DFT (r2SCAN) run on a-InZnO (In:Zn = 1:2), O atom (bonded to 1 In and 3 Zn; 3.86 Å from the defect) at interstitial H (charge -1; as a hydroxyl; nearest metals Zn at 2.2 Å, Zn at 2.2 Å, Zn at 2.6 Å, In at 2.7 Å and In at 2.9 Å) (remark: not checked against measurements; a learned potential made the glass; it may ionize in a larger cell; metals trap two of the electrons, and in HSE06 such forms are almost never as stable as charge +1; without the cell's charged background, about 0.2 eV higher per unit of positive charge; with the core hole its sign may differ) finished: initial-state O 1s binding-energy shift (relative to its element's mean in the defect-free film) = 0.29 eV, initial-state O 1s binding-energy shift (relative to the same atom without the defect) = 0.41 eV